Calculated properties

Task: estimate the PBEsol result for Al substituting for Si in HfRh4Zn2Si (P4/mmm) (1 in 4).
Answer: substitutional energy -0.39 eV

Task: estimate the r2SCAN-L result for a K-on-Bi substitution (K(Bi)) in GeBi2Te4 (R-3m) (1 out of 8) (remark: doubtful: it includes the strain energy of another functional's geometry).
Answer: substitutional energy -0.05 eV

Q: What does HSE06 give for F substituting for O (site 4 of 4) in GdInO3 (P63cm) (1 in 18) (remark: doubtful: it includes the strain energy of another functional's geometry)?
A: The substitutional energy is -0.12 eV.

Q: What does r2SCAN give for B substituting for Cu in La2Cu2O5 (Pbam) (1 in 8)?
A: The substitutional energy is -3.46 eV.

Task: estimate the HSE06 result for Nb substituting for Ta in Tl3TaS4 (I-43m) (1 in 4) (remark: doubtful: it includes the strain energy of another functional's geometry).
Answer: substitutional energy 0.16 eV

Q: What does r2SCAN give for a Hf-on-Sb substitution (Hf(Sb)) in permingeatite (Cu3SbSe4) (1 out of 4)?
A: The substitutional energy is -3.01 eV.

Q: What does LDA give for Mn substituting for Al in B2 CoAl (Pm-3m) (1 in 16) (remark: doubtful: it includes the strain energy of another functional's geometry)?
A: The substitutional energy is 1.77 eV.

Task: estimate the PBEsol+D3 result for P substituting for S in Cd4SSe3 (Pmm2) (1 in 4) (remark: doubtful: it includes the strain energy of another functional's geometry).
Answer: substitutional energy 2.43 eV

Q: What does HSE06 give for a Si-on-Sb substitution (Si(Sb)) (next to 4 Ga) in AlGa3PSb3 (Amm2) (1 out of 12) (remark: doubtful: it includes the strain energy of another functional's geometry)?
A: The substitutional energy is 1.04 eV.

Task: estimate the HSE06 result for Nb substituting for Hf (8-fold site) in Hf5Sn3 (P63/mcm) (1 in 20).
Answer: substitutional energy -0.03 eV

Task: estimate the HSE06+D3(BJ) result for a N-on-Se substitution (N(Se)) (site 1 of 7) in Sn3ZrSSe7 (P1) (1 out of 14).
Answer: substitutional energy 1.96 eV

Q: What does r2SCAN+rVV10 give for a Pt-on-Ni substitution (Pt(Ni)) in Sn2Ni4Ca (I4/mcm) (1 out of 16) (remark: doubtful: it includes the strain energy of another functional's geometry)?
A: The substitutional energy is -0.62 eV.

Task: estimate the r2SCAN+SOC result for a Sn-on-Pd substitution (Sn(Pd)) in δ-Al3Pd2 (1 out of 18) (remark: doubtful: it includes the strain energy of another functional's geometry).
Answer: substitutional energy 3.11 eV

Q: What does r2SCAN+SOC give for a Ga-on-Al substitution (Ga(Al)) (site 1 of 2) in Al2Cu2Pd2ZrHf (P-4m2) (1 out of 8) (remark: doubtful: it includes the strain energy of another functional's geometry)?
A: The substitutional energy is 0.32 eV.

Q: What does PET-OMat-S (machine-learned potential) give for an Au-on-Ag substitution (Au(Ag)) in AlAg2Y (Fm-3m) (1 out of 32)?
A: The substitutional energy is -0.85 eV.

Task: estimate the r2SCAN+D3(BJ) result for a Si-on-P substitution (Si(P)) (next to 2 Al and 2 B) in Al3GaB2P6 (C2) (1 out of 18).
Answer: substitutional energy 1.85 eV

Task: estimate the PET-OMAD-S (machine-learned potential) result for V substituting for Mo in TiMoC2 (R-3m) (1 in 7).
Answer: substitutional energy -0.96 eV

Q: What does rev-vdW-DF2 give for a Sn-on-Al substitution (Sn(Al)) in AlZnAgSc (F-43m) (1 out of 8) (remark: doubtful: it includes the strain energy of another functional's geometry)?
A: The substitutional energy is 0.48 eV.

Task: estimate the PBEsol result for a Co-on-Ni substitution (Co(Ni)) in NiCu2AsS4 (I-42m) (1 out of 4).
Answer: substitutional energy 0.24 eV

Task: estimate the r2SCAN+rVV10 result for Mn substituting for Al in NbRu2Al (Fm-3m) (1 in 8).
Answer: substitutional energy 1.77 eV

Task: estimate the PBEsol result for Bi substituting for Co in Mn2CoGe (F-43m) (1 in 8) (remark: doubtful).
Answer: substitutional energy 5.58 eV

Q: What does LDA give for a Nb-on-vanadium substitution (Nb(V)) in Ni9VSc2 (P4/mmm) (1 out of 4) (remark: doubtful: it includes the strain energy of another functional's geometry)?
A: The substitutional energy is -0.24 eV.

Q: What does HSE06 give for a Cd-on-Al substitution (Cd(Al)) (site 5 of 5) in Al5NiTi (R3m) (1 out of 20)?
A: The substitutional energy is 0.93 eV.

Task: estimate the r2SCAN result for a Zn-on-Ga substitution (Zn(Ga)) (site 1 of 3) in Ga3In3As2Sb4 (Pmm2) (1 out of 6).
Answer: substitutional energy 0.43 eV